DFT results

r2SCAN with HSE06 band edges run on InAl7N8 (Cm, #8), substitutional Ge on the Al site, at the 4b lattice site of an ordered alloy, with 4 nitrogen neighbours averaging 1.89 Å from the site, atoms exchanged with the pure elemental phases (remark: not checked against measurements) finished: defect formation energy at mid-gap = 2.59 eV, most stable charge state with the Fermi level at midgap = 1 e